Calculated properties

[DD-PBE0 on HSE06 geometries] wurtzite GaN (P63mc), Co on Ga's site, charge +1, spin 5/2, about C3v symmetry, nucleus: Ga with 4 N at 1.93 to 1.99 Å, 3.19 Å from the atom with the most spin, mean of 3 alike (remark: the isotropic part lacks core polarization): isotropic hf interaction constant a of ⁶⁹Ga = -5.30 MHz, ⁶⁹Ga anisotropic hyperfine parameter b (A∥ = a + 2b) = 1.79 MHz